compound  system  method  remark  Bader charge of the reacting C atom at the transition state [e]  Bader charge of the reacting H atom at the transition state [e]
pristine Ru(0001)  reaction Cu(dmap)2 → C10H23CuN2O2* + H* (by C-H scission; Cu(dmap)2 = bis(1-dimethylamino-2-propoxo)copper), 1.57 nm² cell  r²SCAN+rVV10  other bonds change too  0.16  0.00